DFT results

crystal; symmetry; system; method; remark; result
ScNi2Si2; I4/mmm; (111) top surface, current in that plane and perpendicular to [1-10], single crystal with fully diffuse surfaces; r2SCAN + a Boltzmann size-effect model; "not checked against measurements; its bulk resistivity comes from a calculation that missed its lab check"; "thin-film resistivity at 295 K and 5 nm thickness 17.4 micro-ohm cm; thin-film resistivity at 295 K and 10 nm thickness 14.5 micro-ohm cm; thin-film resistivity at 295 K and 20 nm thickness 13.0 micro-ohm cm"
HfRuP; P-62m; (0001)-oriented single crystal, current in the (0001) plane at 90° to [11-20], completely diffuse boundary scattering at the surfaces; PBEsol + a Boltzmann size-effect model; "not checked against measurements; its bulk resistivity comes from a calculation that missed its lab check; the lattice has imaginary phonons at 295 K in one or more functionals; the mean free path is too short for Boltzmann transport to be reliable"; "thin-film resistivity at 295 K and 5 nm thickness 476 micro-ohm cm; thin-film resistivity at 295 K and 10 nm thickness 448 micro-ohm cm; thin-film resistivity at 295 K and 20 nm thickness 436 micro-ohm cm"
ZrSi2; Cmcm; averaged over orientations, single crystal with fully diffuse surfaces; RPBE + a Boltzmann size-effect model; "not checked against measurements; its bulk resistivity comes from a calculation that missed its lab check"; "thin-film resistivity at 295 K and 5 nm thickness 48.9 micro-ohm cm; thin-film resistivity at 295 K and 10 nm thickness 36.0 micro-ohm cm; thin-film resistivity at 295 K and 20 nm thickness 28.9 micro-ohm cm; thin-film resistivity at 295 K and 50 nm thickness 24.6 micro-ohm cm"
B31 rhodium silicide; -; (011)-oriented single crystal, current in the (011) plane at 90° to [100], completely diffuse boundary scattering at the surfaces; r2SCAN + a Boltzmann size-effect model; "not checked against measurements; its bulk resistivity comes from a calculation that missed its lab check"; "thin-film resistivity at 295 K and 5 nm thickness 96.9 micro-ohm cm; thin-film resistivity at 295 K and 10 nm thickness 78.4 micro-ohm cm; thin-film resistivity at 295 K and 20 nm thickness 68.8 micro-ohm cm"
CrB-type tantalum monoboride; -; (001)-oriented single crystal, current in the (001) plane at 90° to [100], completely diffuse boundary scattering at the surfaces; r2SCAN + a Boltzmann size-effect model; "not checked against measurements; its bulk resistivity comes from a calculation that missed its lab check"; "thin-film resistivity at 295 K and 5 nm thickness 20.3 micro-ohm cm; thin-film resistivity at 295 K and 10 nm thickness 14.6 micro-ohm cm; thin-film resistivity at 295 K and 20 nm thickness 11.3 micro-ohm cm"
Li2PtGa; F-43m; single-crystalline, specularity parameter p = 0, average over crystal orientations; PBEsol + a Boltzmann size-effect model; "not checked against measurements; its bulk resistivity comes from a calculation that missed its lab check"; "thin-film resistivity at 295 K and 5 nm thickness 16.3 micro-ohm cm; thin-film resistivity at 295 K and 10 nm thickness 12.4 micro-ohm cm; thin-film resistivity at 295 K and 20 nm thickness 10.2 micro-ohm cm; thin-film resistivity at 295 K and 50 nm thickness 8.99 micro-ohm cm"
rock-salt tin monophosphide; -; single-crystalline, specularity parameter p = 0, average over crystal orientations; RPBE + a Boltzmann size-effect model; "not checked against measurements; its bulk resistivity comes from a calculation that missed its lab check"; "thin-film resistivity at 295 K and 5 nm thickness 20.6 micro-ohm cm; thin-film resistivity at 295 K and 10 nm thickness 15.5 micro-ohm cm; thin-film resistivity at 295 K and 20 nm thickness 13.0 micro-ohm cm; thin-film resistivity at 295 K and 50 nm thickness 11.6 micro-ohm cm"
HfCo2Si2; I4/mmm; single-crystalline, (001) top surface, I ∥ [100], specularity parameter p = 0 at all surfaces; r2SCAN + a Boltzmann size-effect model; "not checked against measurements; its bulk resistivity comes from a calculation that missed its lab check"; "thin-film resistivity at 295 K and 5 nm thickness 37.4 micro-ohm cm; thin-film resistivity at 295 K and 10 nm thickness 28.6 micro-ohm cm; thin-film resistivity at 295 K and 20 nm thickness 23.3 micro-ohm cm"
MoP; P-6m2; (0001) top surface, current along [11-20], single crystal with fully diffuse surfaces; r2SCAN + a Boltzmann size-effect model; "not checked against measurements; its bulk resistivity comes from a calculation that missed its lab check"; "thin-film resistivity at 295 K and 5 nm thickness 24.1 micro-ohm cm; thin-film resistivity at 295 K and 10 nm thickness 18.3 micro-ohm cm; thin-film resistivity at 295 K and 20 nm thickness 15.2 micro-ohm cm"
hexagonal close-packed rhenium; -; (0001)-oriented single crystal, current in the (0001) plane at 90° to [11-20], completely diffuse boundary scattering at the surfaces; PBEsol + a Boltzmann size-effect model; the lattice has imaginary phonons at 295 K in one or more functionals; "thin-film resistivity at 295 K and 5 nm thickness 23.0 micro-ohm cm; thin-film resistivity at 295 K and 10 nm thickness 18.4 micro-ohm cm; thin-film resistivity at 295 K and 20 nm thickness 16.1 micro-ohm cm"
LiPt; P-6m2; (11-20)-oriented single crystal, current in the (11-20) plane at 90° to [0001], completely diffuse boundary scattering at the surfaces; r2SCAN + a Boltzmann size-effect model; "not checked against measurements; its bulk resistivity comes from a calculation that missed its lab check"; "thin-film resistivity at 295 K and 5 nm thickness 12.8 micro-ohm cm; thin-film resistivity at 295 K and 10 nm thickness 8.05 micro-ohm cm; thin-film resistivity at 295 K and 20 nm thickness 5.56 micro-ohm cm"
L12 CuAu3; -; single-crystalline, (001) top surface, I ∥ [100], specularity parameter p = 0 at all surfaces; r2SCAN + a Boltzmann size-effect model; "not checked against measurements; its bulk resistivity comes from a calculation that missed its lab check"; "thin-film resistivity at 295 K and 5 nm thickness 13.1 micro-ohm cm; thin-film resistivity at 295 K and 10 nm thickness 9.60 micro-ohm cm; thin-film resistivity at 295 K and 20 nm thickness 7.40 micro-ohm cm"
B19 MoIr; -; single-crystalline, (010) top surface, I ∥ [100], specularity parameter p = 0 at all surfaces; r2SCAN + a Boltzmann size-effect model; "not checked against measurements; its bulk resistivity comes from a calculation that missed its lab check; the phonons aren't converged"; "thin-film resistivity at 295 K and 5 nm thickness 16.8 micro-ohm cm; thin-film resistivity at 295 K and 10 nm thickness 14.1 micro-ohm cm; thin-film resistivity at 295 K and 20 nm thickness 12.6 micro-ohm cm"
Li2PdGa; F-43m; single-crystalline, specularity parameter p = 0, average over crystal orientations; r2SCAN + SOC + a Boltzmann size-effect model; "not checked against measurements; its bulk resistivity comes from a calculation that missed its lab check"; "thin-film resistivity at 295 K and 5 nm thickness 16.5 micro-ohm cm; thin-film resistivity at 295 K and 10 nm thickness 12.7 micro-ohm cm; thin-film resistivity at 295 K and 20 nm thickness 10.6 micro-ohm cm; thin-film resistivity at 295 K and 50 nm thickness 9.44 micro-ohm cm"
CaNi2P2; I4/mmm; (111)-oriented single crystal, current in the (111) plane at 90° to [1-10], completely diffuse boundary scattering at the surfaces; r2SCAN + a Boltzmann size-effect model; "not checked against measurements; its bulk resistivity comes from a calculation that missed its lab check"; "thin-film resistivity at 295 K and 5 nm thickness 18.1 micro-ohm cm; thin-film resistivity at 295 K and 10 nm thickness 14.2 micro-ohm cm; thin-film resistivity at 295 K and 20 nm thickness 12.1 micro-ohm cm"
B2 ScAg; Pm-3m; (110) top surface, current in that plane and perpendicular to [001], single crystal with fully diffuse surfaces; r2SCAN + a Boltzmann size-effect model; "not checked against measurements; its bulk resistivity comes from a calculation that missed its lab check"; "thin-film resistivity at 295 K and 5 nm thickness 34.6 micro-ohm cm; thin-film resistivity at 295 K and 10 nm thickness 26.3 micro-ohm cm; thin-film resistivity at 295 K and 20 nm thickness 22.4 micro-ohm cm"
Ti2PbC MAX phase; -; (10-11)-oriented single crystal, current in the (10-11) plane at 90° to [-12-10], completely diffuse boundary scattering at the surfaces; r2SCAN + a Boltzmann size-effect model; "not checked against measurements; its bulk resistivity comes from a calculation that missed its lab check"; "thin-film resistivity at 295 K and 5 nm thickness 89.8 micro-ohm cm; thin-film resistivity at 295 K and 10 nm thickness 72.8 micro-ohm cm; thin-film resistivity at 295 K and 20 nm thickness 63.9 micro-ohm cm"
YPd2Si2; I4/mmm; (001) top surface, current along [100], single crystal with fully diffuse surfaces; r2SCAN + a Boltzmann size-effect model; "not checked against measurements; its bulk resistivity comes from a calculation that missed its lab check"; "thin-film resistivity at 295 K and 5 nm thickness 36.6 micro-ohm cm; thin-film resistivity at 295 K and 10 nm thickness 29.4 micro-ohm cm; thin-film resistivity at 295 K and 20 nm thickness 25.1 micro-ohm cm"
D0a Cu3Al; -; top-surface normal (111), J in the surface plane, J ⊥ [10-1], single crystal, p = 0, b > a setting; r2SCAN + a Boltzmann size-effect model; "not checked against measurements; its bulk resistivity comes from a calculation that missed its lab check"; "thin-film resistivity at 295 K and 5 nm thickness 13.4 micro-ohm cm; thin-film resistivity at 295 K and 10 nm thickness 9.39 micro-ohm cm; thin-film resistivity at 295 K and 20 nm thickness 7.16 micro-ohm cm"
Li2AgIn; F-43m; averaged over orientations, single crystal with fully diffuse surfaces; r2SCAN + SOC + a Boltzmann size-effect model; "not checked against measurements; its bulk resistivity comes from a calculation that missed its lab check"; "thin-film resistivity at 295 K and 5 nm thickness 17.1 micro-ohm cm; thin-film resistivity at 295 K and 10 nm thickness 12.7 micro-ohm cm; thin-film resistivity at 295 K and 20 nm thickness 10.3 micro-ohm cm; thin-film resistivity at 295 K and 50 nm thickness 8.86 micro-ohm cm"
CuAuSn; I4/mmm; single-crystalline, specularity parameter p = 0, average over crystal orientations; r2SCAN + a Boltzmann size-effect model; "not checked against measurements; its bulk resistivity comes from a calculation that missed its lab check"; "thin-film resistivity at 295 K and 5 nm thickness 22.6 micro-ohm cm; thin-film resistivity at 295 K and 10 nm thickness 17.1 micro-ohm cm; thin-film resistivity at 295 K and 20 nm thickness 14.1 micro-ohm cm; thin-film resistivity at 295 K and 50 nm thickness 12.4 micro-ohm cm"
C54 TiGe2; Fddd; (110) top surface, current in that plane and perpendicular to [1-10], single crystal with fully diffuse surfaces, with a the shortest axis and c the longest; r2SCAN + a Boltzmann size-effect model; "not checked against measurements; its bulk resistivity comes from a calculation that missed its lab check"; "thin-film resistivity at 295 K and 5 nm thickness 30.3 micro-ohm cm; thin-film resistivity at 295 K and 10 nm thickness 21.9 micro-ohm cm; thin-film resistivity at 295 K and 20 nm thickness 17.6 micro-ohm cm"
D019 Al3Y; P63/mmc; averaged over orientations, single crystal with fully diffuse surfaces; PBEsol + a Boltzmann size-effect model; "not checked against measurements; its bulk resistivity comes from a calculation that missed its lab check"; "thin-film resistivity at 295 K and 5 nm thickness 38.5 micro-ohm cm; thin-film resistivity at 295 K and 10 nm thickness 29.4 micro-ohm cm; thin-film resistivity at 295 K and 20 nm thickness 24.4 micro-ohm cm; thin-film resistivity at 295 K and 50 nm thickness 21.5 micro-ohm cm"
YRh2Si2; I4/mmm; single-crystalline, (100) top surface, I ∥ [010], specularity parameter p = 0 at all surfaces; r2SCAN + a Boltzmann size-effect model; "not checked against measurements; its bulk resistivity comes from a calculation that missed its lab check"; "thin-film resistivity at 295 K and 5 nm thickness 46.1 micro-ohm cm; thin-film resistivity at 295 K and 10 nm thickness 36.0 micro-ohm cm; thin-film resistivity at 295 K and 20 nm thickness 30.6 micro-ohm cm"